Computed values

| crystal | case | method | total magnetization of the cell [μ_B] | largest local magnetic moment (spin contribution) [μ_B] |
|---|---|---|---|---|
| antifluorite potassium hexachloroplatinate(IV) | neutral V(Cl) center, calculated in a cell of 36 atoms | PBE | 1 | 0.525 |